Computed values

Within r²SCAN+rVV10, a free-standing (111) film of 5 cation layers cut from polar orthorhombic (Pca21) Hf0.5Zr0.5O2 (polar axis c, Hf and Zr in alternate planes, 1×2 cell, with 1 × (F⁻ added on the positive face and O replaced by F on the negative face) per 91 Å² cell) (remark: not checked against measurements) is found to have a ⟨M–F⟩ bond length of 2-coordinated F at the negative polar (P⁻) termination of 2.18 Å, a mean net atomic charge from Bader analysis for fluorine bonded to 2 cations on the face at the negative end of the polarisation of -0.79 e, a ⟨M–O⟩ bond length of 2-coordinated O at the negative polar (P⁻) termination of 1.99 Å, a mean net atomic charge from Bader analysis for oxygen bonded to 2 cations on the face at the negative end of the polarisation of -1.26 e, a ⟨M–O⟩ bond length of 3-coordinated O at the negative polar (P⁻) termination of 2.15 Å and a mean net atomic charge from Bader analysis for oxygen bonded to 3 cations on the face at the negative end of the polarisation of -1.33 e.
a T-phase (P42/nmc) HfO2 (110) film with 6 layers of metal ions and vacuum on both sides (indexed on a 3.6 × 3.6 × 5.2 Å cell, with 1 × (O replaced by 2 F) on each face per 26 Å² cell) was studied in r²SCAN+rVV10 (remark: not checked against measurements; it may have no barrier to the lower form; only metastable), where its avg. F bond length (F CN = 2, lower-E_vac side) equals 2.13 Å, its average Bader charge of F bonded to 2 cations at the surface with the lower vacuum level equals -0.75 e, its avg. O bond length (O CN = 2, lower-E_vac side) equals 1.96 Å, its average Bader charge of O bonded to 2 cations at the surface with the lower vacuum level equals -1.18 e, its avg. O bond length (O CN = 3, lower-E_vac side) equals 2.16 Å and its average Bader charge of O bonded to 3 cations at the surface with the lower vacuum level equals -1.36 e.
Within r²SCAN+rVV10, a vacuum-separated ZrO2 (010) slab containing 6 cation planes and constructed from the non-centrosymmetric orthorhombic structure (space group Pca2_1) (polar axis c, with 2 HF taken up on each face per 27 Å² cell) (remark: not checked against measurements; sensitive to the arrangement of H) is found to have an average bond length of 2-fold coordinated F at the surface with the higher vacuum level of 2.25 Å, a mean net atomic charge from Bader analysis for fluorine bonded to 2 cations at the surface with the higher vacuum energy level of -0.78 e, an average bond length of 4-fold coordinated O at the surface with the higher vacuum level of 2.21 Å, a mean net atomic charge from Bader analysis for oxygen bonded to 4 cations at the surface with the higher vacuum energy level of -1.33 e, a mean d(cation–OH) for OH bonded to 2 cations on the face with higher E_vac of 2.16 Å and an average Bader charge q(OH) at sites with 2 nearest-neighbour cations on the face of higher vacuum level of -0.64 e.